Au6LiAg (Cmmm) (+1.5% uniaxial strain along [010], other dimensions held) was studied in HSE06, where its theoretical bandgap equals 0.00 eV. ordered In0.25Ga0.5Al0.25Sb (P3m1) was studied in HSE06, where its theoretical bandgap equals 0.59 eV. Within r²SCAN0, Na4ZnAs2 (R-3m) (-0.8% biaxial strain in the (0001) plane) is found to have a theoretical bandgap of 2.11 eV. Within GW (G₀W₀@r²SCAN), lithium indium diselenide (LiInSe2) (I-42d) (on the lattice of LiGaSe2) is found to have a theoretical bandgap of 3.21 eV. Measurements on unstrained LiInSe2 (orthorhombic, Pna21) find a band gap of 2.86 eV (direct).